Calculated properties

Task: estimate the r2SCAN+rVV10 result for an atomically thin sheet of orthorhombic LiSnBr$_{3}$ [Cmc2$_{1}$] (layer count 1).
Answer: electron affinity 3.49 eV

Q: What does SCAN+rVV10 give for monoclinic AuO(110) [P2$_{1}$/c] (d$_{slab}$ = 14.0 Å) (remark: doubtful: it includes the strain energy of another functional's geometry)?
A: The surface energy is 1.30 J/m².

Q: What does HSE06+D3(BJ) give for a neutral selenium vacancy (site 1 of 4) in trigonal In$_{3}$GaTe$_{2}$Se$_{2}$ [P3m1] (calculated in a cell of 48 atoms)?
A: The theoretical gap between filled and empty levels is 0.135 eV.

Task: estimate the HSE06 result for a (100) slab of BaSrAu$_{4}$ (thickness ≈ 7 Å, indexed as {11-20} in the underlying hexagonal cell).
Answer: theoretical band gap 0.00 eV

Task: estimate the r²SCAN result for chromium on the iron site (site 4 of 4) in cubic Fe$_{15}$Ni [Pm$\bar{3}$m] (substituted fraction x = 1/30) (remark: doubtful).
Answer: substitution energy 0.29 eV

Q: What does PBEsol give for a neutral gold-on-thorium antisite defect in monoclinic K$_{2}$ThAu$_{2}$Te$_{4}$ [C2/m] (calculated in a cell of 36 atoms)?
A: The mean outward shift of the defect site's first shell of neighbours is -0.104 Å and the largest shift of a host atom is 0.755 Å.

Task: estimate the optB86b-vdW result for a neutral gold-on-tin antisite defect (4-fold site) in rhombohedral Pd$_{6}$AuSn$_{12}$ [R$\bar{3}$] (calculated in a cell of 38 atoms).
Answer: density of states within about 0.4 eV of the Fermi level 0.453 states/eV per atom

Task: estimate the EV93 result for monoclinic Cd$_{2}$Al$_{8}$Sb$_{2}$AsP$_{5}$Se$_{2}$ [Pm].
Answer: hole mass (harmonic mean over directions) 0.346 m_e

Task: estimate the r²SCAN result for a neutral interstitial nitrogen atom in monoclinic WGeAs [C2/m] (36-atom simulation cell, with respect to the elemental phases).
Answer: defect formation energy 1.53 eV

Task: estimate the r²SCAN result for tetragonal In$_{2}$SbBi [P$\bar{4}$m2].
Answer: lattice constant a 4.701 Å and lattice constant c 6.670 Å

Task: estimate the PBEsol result for gold on the aluminum site (12-fold site) in cubic Fe$_{5}$Al$_{8}$ [I$\bar{4}$3m] (substituted fraction x = 1/16).
Answer: density of states within about 0.4 eV of the Fermi level 0.545 states/eV per atom, spin polarisation near the Fermi level -36.55 % and largest spin moment on one atom 1.916 μB

Q: What does r²SCAN give for Ti4Mo3 [Cm]?
A: The lattice constant a is 10.04 Å, the lattice constant b is 3.172 Å, the lattice constant c is 7.190 Å, the density is 7.038 g/cm³, the mean distance to the nearest neighbour is 2.653 Å and the β of the conventional cell is 98.95 °.

Task: estimate the r²SCAN result for tetragonal HfTiAg$_{2}$ [P4mm].
Answer: lattice constant a 3.351 Å, lattice constant c 6.447 Å, density 10.14 g/cm³, mean distance to the nearest neighbour 2.830 Å and shortest distance between two atoms 2.796 Å

Task: estimate the r2SCAN+SOC result for tetragonal HfCo$_{2}$B$_{2}$ [I4/mmm].
Answer: density of states within about 0.4 eV of the Fermi level 0.393 states/eV per atom

Task: estimate the PBEsol result for chromium on the copper site (2-fold site) in paramelaconite (Cu$_{4}$O$_{3}$) (substituted fraction x = 1/16) (remark: doubtful: it relaxed to a cell whose proportions differ from the given one's by over 8%).
Answer: density of states within about 0.4 eV of the Fermi level 0.420 states/eV per atom, spin polarisation near the Fermi level 14.35 %, net spin moment of the cell 4.08 μB and largest spin moment on one atom 2.808 μB

Q: What does PBEsol give for an atomically thin sheet of monoclinic TaSn$_{2}$S$_{6}$ [C2/m] (2L)?
A: The work function is 5.56 eV.

Task: estimate the HISS result for Ce substituting for Th in a sheet of Th2S2SeH2 (12.5% Ce) (remark: doubtful).
Answer: ionization potential 8.30 eV

Q: What does HSE06 give for monoclinic In$_{3}$Ga$_{2}$As$_{5}$(100) [C2] (d$_{slab}$ = 18.7 Å)?
A: The electron affinity is 3.39 eV.

Q: What does WC give for the (100) surface of KAuCl2 [C2/m] (4.1 Å film)?
A: The electron affinity is 2.22 eV.

Q: What does rVV10 give for an atomically thin sheet of rhombohedral LaH$_{2}$Cl [R$\bar{3}$m] (3L)?
A: The cleavage energy is 0.27 J/m².

Q: What does PET-OMAD-S (machine-learned potential) give for rhombohedral CdGaSbSe(11$\bar{2}$0) [R3m] (d$_{slab}$ = 6.5 Å)?
A: The surface energy is 0.42 J/m².

Q: What does PBEsol give for orthorhombic Pd$_{6}$Pt$_{2}$In [Immm]?
A: The bulk modulus is 208 GPa.

Task: estimate the r²SCAN result for hexagonal BaTlSb(10$\bar{1}$0) [P6$_{3}$mc] (d$_{slab}$ = 4.2 Å).
Answer: theoretical smallest direct gap 0.789 eV

Q: What does mBEEF give for tetragonal BaHAt [P4/nmm]?
A: The hole mass (harmonic mean over directions) is 0.627 m_e.

Task: estimate the mBEEF result for a neutral titanium-on-strontium antisite defect in monoclinic SrTiF$_{5}$ [C2/c] (28-atom simulation cell, with respect to the elemental phases) (remark: doubtful: it includes the strain energy of another functional's geometry).
Answer: defect formation energy 3.59 eV

Q: What does r²SCAN give for the (001) surface of Pb2O3 [P21/c] (7.2 Å film)?
A: The ionization potential is 5.71 eV.

Task: estimate the LDA result for a neutral interstitial hydrogen atom in tetragonal Ag$_{2}$CuSnTe$_{4}$ [I$\bar{4}$2m] (calculated in a cell of 32 atoms).
Answer: density of states within about 0.4 eV of the Fermi level 0.371 states/eV per atom

Q: What does WC give for monoclinic Zr$_{3}$Nb$_{2}$N$_{5}$(100) [C2/m] (d$_{slab}$ = 13.8 Å) (remark: doubtful: it includes the strain energy of another functional's geometry)?
A: The surface energy is 2.84 J/m².

Q: What does r²SCAN give for a neutral cadmium vacancy in monoclinic Cd$_{2}$SnO$_{4}$ [C2/m] (calculated in a cell of 28 atoms)?
A: The net spin moment of the cell is 2 μB and the largest spin moment on one atom is 0.497 μB.

Q: What does HSE06 give for hexagonal Ba$_{2}$PbBr$_{3}$I$_{3}$ [P$\bar{6}$2m]?
A: The energy of formation is -1.82 eV per atom.

Q: What does HSE06 give for Bi substituting for Zr in ZrGeO4 [I41/a] (12.5% Bi) (remark: doubtful: a missing or small moment may come from starting with too little spin, or none)?
A: The theoretical widest gap near the Fermi level is 3.842 eV and the theoretical gap between filled and empty levels is 0.000 eV.

Task: estimate the HSE06 result for monoclinic BaSi$_{2}$(010) [C2/m] (d$_{slab}$ = 6.3 Å) (remark: doubtful: it includes the strain energy of another functional's geometry).
Answer: surface energy 0.55 J/m²